Calculations on Ni₁₄O₁₃F₂ (space group Immm) with r2SCAN+U+rVV10 yield a heat of formation of -1.31 eV atom⁻¹.
With r2SCAN+rVV10, we obtain for BiB₂Se₆ (space group P2/c) a theoretical density of 4.71 g/cm^3, a formation energy ΔEcp relative to the most competing phases of 39 meV/atom and an energy of cohesion of 3.68 eV atom⁻¹.
With r²SCAN, we obtain for IrMnLa₂N₄ (space group Cmmm) a magnetic moment per atom of 0.00 μB per atom.
Calculations on Ir₁₆Sc₆Si₇ (space group Fm3̄m) with r²SCAN yield a heat of formation of -0.88 eV atom⁻¹.